First-principles data

- orthorhombic Rb$_2$TiBr$_5$ (space group Pmmm, #47): r2SCAN+U+rVV10 electron effective mass m$_n$* (density of states) 8.7 m_0, conduction band effective density of states N$_c$ at 300 K 6.4e+20 cm⁻³, spacing of the two lowest conduction bands in the spin channel of the CBM 0.01 eV, m$_h$* 16 m_0, valence-band density-of-states effective mass 10 m_0, effective density of states for holes at T = 300 K 8.3e+20 cm⁻³
- orthorhombic BaB$_2$Se$_4$ (space group Cccm, #66): r2SCAN+rVV10 electron effective mass m$_n$* (density of states) 0.54 m_0, conduction band effective density of states N$_c$ at 300 K 9.9e+18 cm⁻³, energy separation between the two lowest conduction bands 1.08 eV, m$_h$* 0.72 m_0, valence-band density-of-states effective mass 1.6 m_0, effective density of states for holes at T = 300 K 5.2e+19 cm⁻³
- tetragonal Tl$_2$AgZnF$_6$ (space group I4/mmm, #139): DFT-r2SCAN electron effective mass m$_n$* (density of states) 5.6 m_0, conduction band effective density of states N$_c$ at 300 K 3.3e+20 cm⁻³, spacing of the two lowest conduction bands in the spin channel of the CBM 3.92 eV, m$_h$* 1.3 m_0, valence-band density-of-states effective mass 1.5 m_0, effective density of states for holes at T = 300 K 4.6e+19 cm⁻³
- cubic CrF$_3$ (space group Fd$\bar{3}$m, #227): r2SCAN+U electron effective mass m$_n$* (density of states) 12 m_0, conduction band effective density of states N$_c$ at 300 K 1e+21 cm⁻³, spacing of the two lowest conduction bands in the spin channel of the CBM 0.00 eV, m$_h$* 34 m_0, valence-band density-of-states effective mass 14 m_0, effective density of states for holes at T = 300 K 1.3e+21 cm⁻³
- Cs2ZnS2 (space group Ibam): r2SCAN+rVV10 electron effective mass m$_n$* (density of states) 0.29 m_0, conduction band effective density of states N$_c$ at 300 K 4e+18 cm⁻³, energy separation between the two lowest conduction bands 0.83 eV, m$_h$* 2.9 m_0, valence-band density-of-states effective mass 6.3 m_0, effective density of states for holes at T = 300 K 3.9e+20 cm⁻³
- orthorhombic K$_8$Bi$_2$Se (space group Immm, #71): r2SCAN+rVV10 electron effective mass m$_n$* (density of states) 0.15 m_0, conduction band effective density of states N$_c$ at 300 K 1.5e+18 cm⁻³, energy separation between the two lowest conduction bands 1.33 eV, m$_h$* 2.1 m_0, valence-band density-of-states effective mass 3.5 m_0, effective density of states for holes at T = 300 K 1.6e+20 cm⁻³
- rhombohedral KSmIn$_2$I$_6$ (space group R3, #146): r2SCAN+rVV10 electron effective mass m$_n$* (density of states) 4.6 m_0, conduction band effective density of states N$_c$ at 300 K 2.4e+20 cm⁻³, energy separation between the two lowest conduction bands 0.00 eV, m$_h$* 1.1 m_0, valence-band density-of-states effective mass 1.0 m_0, effective density of states for holes at T = 300 K 2.6e+19 cm⁻³
- triclinic KLiNp$_2$Cl$_8$ (space group P$\bar{1}$, #2): r2SCAN+rVV10 electron effective mass m$_n$* (density of states) 17 m_0, conduction band effective density of states N$_c$ at 300 K 1.7e+21 cm⁻³, spacing of the two lowest conduction bands in the spin channel of the CBM 0.00 eV, opposite-spin CB edge relative to the overall CB minimum 0.79 eV, m$_h$* 7.7 m_0, valence-band density-of-states effective mass 5.6 m_0
- orthorhombic CsKLiCl$_3$ (space group Cmcm, #63): r2SCAN+rVV10 electron effective mass m$_n$* (density of states) 0.46 m_0, conduction band effective density of states N$_c$ at 300 K 7.8e+18 cm⁻³, energy separation between the two lowest conduction bands 0.86 eV, m$_h$* 5.6 m_0, valence-band density-of-states effective mass 6.9 m_0, effective density of states for holes at T = 300 K 4.6e+20 cm⁻³
- monoclinic C$_{12}$H$_{10}$Br$_2$ (space group C2/c, #15): r2SCAN+rVV10 electron effective mass m$_n$* (density of states) 3.9 m_0, conduction band effective density of states N$_c$ at 300 K 2e+20 cm⁻³, energy separation between the two lowest conduction bands 0.00 eV, m$_h$* 8.9 m_0, valence-band density-of-states effective mass 14 m_0, effective density of states for holes at T = 300 K 1.3e+21 cm⁻³
- orthorhombic Ba$_5$NbN$_5$ (space group Pbcm, #57): DFT-r2SCAN electron effective mass m$_n$* (density of states) 0.51 m_0, conduction band effective density of states N$_c$ at 300 K 9.2e+18 cm⁻³, energy separation between the two lowest conduction bands 0.21 eV, m$_h$* 3.9 m_0, valence-band density-of-states effective mass 4.2 m_0, effective density of states for holes at T = 300 K 2.2e+20 cm⁻³
- C9H12Cl2NO4P (space group P-1): r2SCAN+rVV10 electron effective mass m$_n$* (density of states) 5.3 m_0, conduction band effective density of states N$_c$ at 300 K 3.1e+20 cm⁻³, energy separation between the two lowest conduction bands 0.39 eV, m$_h$* 17 m_0, valence-band density-of-states effective mass 12 m_0, effective density of states for holes at T = 300 K 1e+21 cm⁻³
- Sr3CuIrO6 (space group C2/c): DFT-r2SCAN electron effective mass m$_n$* (density of states) 11 m_0, conduction band effective density of states N$_c$ at 300 K 9.8e+20 cm⁻³, spacing of the two lowest conduction bands in the spin channel of the CBM 0.31 eV, m$_h$* 4.2 m_0, valence-band density-of-states effective mass 5.4 m_0, effective density of states for holes at T = 300 K 3.2e+20 cm⁻³
- monoclinic CsKBeBr$_4$ (space group P2$_1$/m, #11): r2SCAN+rVV10 electron effective mass m$_n$* (density of states) 0.34 m_0, conduction band effective density of states N$_c$ at 300 K 5.1e+18 cm⁻³, energy separation between the two lowest conduction bands 0.99 eV, m$_h$* 2.1 m_0, valence-band density-of-states effective mass 4.6 m_0, effective density of states for holes at T = 300 K 2.5e+20 cm⁻³
- NaLuP2S6 (space group P-1): DFT-r2SCAN electron effective mass m$_n$* (density of states) 1.4 m_0, conduction band effective density of states N$_c$ at 300 K 4.1e+19 cm⁻³, energy separation between the two lowest conduction bands 0.33 eV, m$_h$* 2.1 m_0, valence-band density-of-states effective mass 3.3 m_0, effective density of states for holes at T = 300 K 1.5e+20 cm⁻³
- orthorhombic AcBO$_3$ (space group Pnma, #62): DFT-r2SCAN electron effective mass m$_n$* (density of states) 0.48 m_0, conduction band effective density of states N$_c$ at 300 K 8.2e+18 cm⁻³, energy separation between the two lowest conduction bands 0.23 eV, m$_h$* 2.6 m_0, valence-band density-of-states effective mass 5.5 m_0, effective density of states for holes at T = 300 K 3.2e+20 cm⁻³
- monoclinic Cd$_4$SiSe$_6$ (space group Cc, #9): r2SCAN+rVV10 electron effective mass m$_n$* (density of states) 0.16 m_0, conduction band effective density of states N$_c$ at 300 K 1.5e+18 cm⁻³, energy separation between the two lowest conduction bands 1.33 eV, m$_h$* 1.1 m_0, valence-band density-of-states effective mass 1.3 m_0, effective density of states for holes at T = 300 K 3.6e+19 cm⁻³
- monoclinic Ba$_3$AgNb$_2$O$_9$ (space group C2/m, #12): DFT-r2SCAN electron effective mass m$_n$* (density of states) 4.7 m_0, conduction band effective density of states N$_c$ at 300 K 2.5e+20 cm⁻³, spacing of the two lowest conduction bands in the spin channel of the CBM 2.02 eV, m$_h$* 1.5 m_0, valence-band density-of-states effective mass 4.3 m_0, effective density of states for holes at T = 300 K 2.2e+20 cm⁻³
- YGaF6 (space group Fm-3m): DFT-r2SCAN electron effective mass m$_n$* (density of states) 0.61 m_0, conduction band effective density of states N$_c$ at 300 K 1.2e+19 cm⁻³, energy separation between the two lowest conduction bands 1.56 eV, m$_h$* 4.5 m_0, valence-band density-of-states effective mass 19 m_0, effective density of states for holes at T = 300 K 2.1e+21 cm⁻³
- orthorhombic BaMgH$_3$F (space group Cmcm, #63): DFT-r2SCAN electron effective mass m$_n$* (density of states) 0.50 m_0, conduction band effective density of states N$_c$ at 300 K 8.9e+18 cm⁻³, energy separation between the two lowest conduction bands 1.00 eV, m$_h$* 0.69 m_0, valence-band density-of-states effective mass 0.67 m_0, effective density of states for holes at T = 300 K 1.4e+19 cm⁻³
- monoclinic Ag$_2$MnCr$_2$Se$_6$ (space group C2/m, #12): DFT-r2SCAN electron effective mass m$_n$* (density of states) 5.4 m_0, conduction band effective density of states N$_c$ at 300 K 3.1e+20 cm⁻³, spacing of the two lowest conduction bands in the spin channel of the CBM 0.14 eV, m$_h$* 0.54 m_0, valence-band density-of-states effective mass 0.60 m_0, effective density of states for holes at T = 300 K 1.2e+19 cm⁻³
- trigonal KCaPuCl$_6$ (space group P$\bar{3}$1c, #163): r2SCAN+rVV10 electron effective mass m$_n$* (density of states) 18 m_0, conduction band effective density of states N$_c$ at 300 K 1.9e+21 cm⁻³, spacing of the two lowest conduction bands in the spin channel of the CBM 0.00 eV, opposite-spin CB edge relative to the overall CB minimum 1.65 eV, valence-band density-of-states effective mass 24 m_0, effective density of states for holes at T = 300 K 3e+21 cm⁻³
- monoclinic KHfPS$_5$ (space group C2/m, #12): r2SCAN+rVV10 electron effective mass m$_n$* (density of states) 2.5 m_0, conduction band effective density of states N$_c$ at 300 K 9.6e+19 cm⁻³, energy separation between the two lowest conduction bands 0.30 eV, m$_h$* 3.5 m_0, valence-band density-of-states effective mass 5.6 m_0, effective density of states for holes at T = 300 K 3.3e+20 cm⁻³
- orthorhombic CeSi$_3$N$_5$ (space group P2$_1$2$_1$2$_1$, #19): DFT-r2SCAN electron effective mass m$_n$* (density of states) 33 m_0, conduction band effective density of states N$_c$ at 300 K 4.8e+21 cm⁻³, spacing of the two lowest conduction bands in the spin channel of the CBM 0.00 eV, opposite-spin CB edge relative to the overall CB minimum 0.77 eV, valence-band density-of-states effective mass 29 m_0, effective density of states for holes at T = 300 K 3.8e+21 cm⁻³
- triclinic C$_{13}$H$_{11}$BrN$_2$O (space group P$\bar{1}$, #2): r2SCAN+rVV10 electron effective mass m$_n$* (density of states) 9.0 m_0, conduction band effective density of states N$_c$ at 300 K 6.8e+20 cm⁻³, energy separation between the two lowest conduction bands 0.02 eV, m$_h$* 5.4 m_0, valence-band density-of-states effective mass 4.3 m_0, effective density of states for holes at T = 300 K 2.2e+20 cm⁻³
- monoclinic SrLaAgS$_3$ (space group C2/m, #12): r2SCAN+rVV10 electron effective mass m$_n$* (density of states) 0.54 m_0, conduction band effective density of states N$_c$ at 300 K 9.9e+18 cm⁻³, energy separation between the two lowest conduction bands 0.59 eV, m$_h$* 0.70 m_0, valence-band density-of-states effective mass 1.6 m_0, effective density of states for holes at T = 300 K 4.9e+19 cm⁻³
- trigonal LiBaLaCl$_6$ (space group P$\bar{3}$1c, #163): r2SCAN+rVV10 electron effective mass m$_n$* (density of states) 46 m_0, conduction band effective density of states N$_c$ at 300 K 7.9e+21 cm⁻³, energy separation between the two lowest conduction bands 0.00 eV, m$_h$* 10 m_0, valence-band density-of-states effective mass 17 m_0, effective density of states for holes at T = 300 K 1.8e+21 cm⁻³
- monoclinic NH$_5$VSe$_2$O$_7$ (space group P2$_1$/m, #11): r2SCAN+U electron effective mass m$_n$* (density of states) 6.1 m_0, conduction band effective density of states N$_c$ at 300 K 3.8e+20 cm⁻³, spacing of the two lowest conduction bands in the spin channel of the CBM 0.02 eV, m$_h$* 12 m_0, valence-band density-of-states effective mass 8.1 m_0, effective density of states for holes at T = 300 K 5.8e+20 cm⁻³
- rhombohedral Y$_2$Te$_3$ (space group R$\bar{3}$, #148): r2SCAN+rVV10 electron effective mass m$_n$* (density of states) 4.4 m_0, conduction band effective density of states N$_c$ at 300 K 2.3e+20 cm⁻³, energy separation between the two lowest conduction bands 0.29 eV, m$_h$* 0.44 m_0, valence-band density-of-states effective mass 0.78 m_0, effective density of states for holes at T = 300 K 1.7e+19 cm⁻³
- monoclinic LiMoO$_2$ (space group C2/m, #12): r2SCAN+U electron effective mass m$_n$* (density of states) 8.9 m_0, conduction band effective density of states N$_c$ at 300 K 6.7e+20 cm⁻³, spacing of the two lowest conduction bands in the spin channel of the CBM 0.03 eV, m$_h$* 5.3 m_0, valence-band density-of-states effective mass 9.7 m_0, effective density of states for holes at T = 300 K 7.6e+20 cm⁻³
- monoclinic C$_6$H$_{10}$Cl$_2$N$_2$ (space group C2/c, #15): r2SCAN+rVV10 electron effective mass m$_n$* (density of states) 6.9 m_0, conduction band effective density of states N$_c$ at 300 K 4.6e+20 cm⁻³, energy separation between the two lowest conduction bands 0.04 eV, m$_h$* 3.1 m_0, valence-band density-of-states effective mass 4.6 m_0, effective density of states for holes at T = 300 K 2.5e+20 cm⁻³
- Na2CuP2O7 (space group C2/c): DFT-r2SCAN electron effective mass m$_n$* (density of states) 26 m_0, conduction band effective density of states N$_c$ at 300 K 3.2e+21 cm⁻³, spacing of the two lowest conduction bands in the spin channel of the CBM 2.73 eV, m$_h$* 26 m_0, valence-band density-of-states effective mass 16 m_0, effective density of states for holes at T = 300 K 1.7e+21 cm⁻³